First-principles data

According to rev-vdW-DF2, Ru(EtCp)2 adsorbed on Ru(0001) precovered with 5.0 O per nm² (supercell area of 1.59 nm²) has a shortest C–Ru bond length between adsorbate and surface of 2.30 Å, a shortest H–Ru bond length between adsorbate and surface of 1.94 Å, a longest C-C bond length in the adsorbate of 1.53 Å, a longest Ru-C bond length in the adsorbate of 2.23 Å and a length of the C–H bond in the adsorbed state of 1.16 Å.